Simulation summary

Hf4CrN5 in I4/m, nitrogen-site phosphorus (P(N)) (next to 2 Cr and 4 Hf), site fraction 1/15 by SevenNet-0 (machine-learned potential) → substitution energy 2.08 eV
HfSSe in P3m1, two-dimensional (2D) nanosheet, 3 monolayers by PBE+D3(BJ) → cleavage energy 0.44 J/m^2